Task: estimate the r²SCAN result for PdPt7Bi2As2 (I4/mmm).
Answer: 6p orbital population per Bi atom (occupied states) 3.0, centre of gravity of the occupied Bi 6p states with respect to the Fermi energy -3.55 eV, 4s orbital population per As atom (occupied states) 1.7, centre of gravity of the occupied As 4s states with respect to the Fermi energy -11.89 eV, 4p orbital population per As atom (occupied states) 3.3 and centre of gravity of the occupied As 4p states with respect to the Fermi energy -4.67 eV

Task: estimate the r²SCAN result for NiPt2 (Pnma).
Answer: 3d orbital population per Ni atom (occupied states) 8.6, centre of gravity of the occupied Ni 3d states with respect to the Fermi energy -2.41 eV, 5d orbital population per Pt atom (occupied states) 9.0 and centre of gravity of the occupied Pt 5d states with respect to the Fermi energy -3.60 eV

Q: What does r2SCAN+rVV10 give for C13H11N3O2 (P-1)?
A: The 2p orbital population per N atom (occupied states) is 3.8 and the barycentre of the filled part of the N 2p band referenced to the valence band edge Ev is -4.22 eV.

Q: What does r2SCAN+rVV10 give for C12H21NO2 (Cc)?
A: The 2p orbital population per N atom (occupied states) is 3.5 and the barycentre of the filled part of the N 2p band referenced to the valence band edge Ev is -2.39 eV.

Q: What does r²SCAN give for La2Pd4Zn3Ge (P-4m2)?
A: The 5d orbital population per La atom (occupied states) is 2.2, the centre of gravity of the occupied La 5d states with respect to the Fermi energy is -2.46 eV, the 4f orbital population per La atom (occupied states) is 0.2, the centre of gravity of the occupied La 4f states with respect to the Fermi energy is -1.93 eV, the 4d orbital population per Pd atom (occupied states) is 9.4 and the centre of gravity of the occupied Pd 4d states with respect to the Fermi energy is -3.27 eV.

Task: estimate the r²SCAN result for ScNiRhGa (F-43m).
Answer: 4s orbital population per Ga atom (occupied states) 1.2, centre of gravity of the occupied Ga 4s states with respect to the Fermi energy -7.46 eV, 4p orbital population per Ga atom (occupied states) 2.5 and centre of gravity of the occupied Ga 4p states with respect to the Fermi energy -3.51 eV

Task: estimate the r2SCAN+rVV10 result for Cs3Ce2ZrS6 (C2/m).
Answer: 5p orbital population per Cs atom (occupied states) 5.9, centre of gravity of the occupied Cs 5p states with respect to the Fermi energy -10.42 eV, 5d orbital population per Ce atom (occupied states) 1.8, 4f orbital population per Ce atom (occupied states) 1.2, centre of gravity of the occupied Ce 4f states with respect to the Fermi energy -0.84 eV and 4d orbital population per Zr atom (occupied states) 2.6

Task: estimate the r²SCAN result for LaAg4 (I4/mmm).
Answer: 5d orbital population per La atom (occupied states) 2.4, centre of gravity of the occupied La 5d states with respect to the Fermi energy -2.22 eV, 4f orbital population per La atom (occupied states) 0.1, centre of gravity of the occupied La 4f states with respect to the Fermi energy -2.48 eV, 4d orbital population per Ag atom (occupied states) 9.8 and centre of gravity of the occupied Ag 4d states with respect to the Fermi energy -4.89 eV